Computed values

r²SCAN+rVV10 predicts that the reaction Hf(NEtMe)4 → C12H31HfN4* + H* (by C-H scission, on the surface's metal atoms; Hf(NEtMe)4 = tetrakis(ethylmethylamido)hafnium) on (2×1)-O/W(110) with 1/2 ML of O at 3-fold sites (supercell area of 1.13 nm²) (remark: crowded by its periodic images) has a Bader net atomic charge of the reacting W at the saddle point of 0.43 e, a Bader net atomic charge of the reacting C at the saddle point of 0.53 e and a Bader net atomic charge of the reacting H at the saddle point of -0.24 e.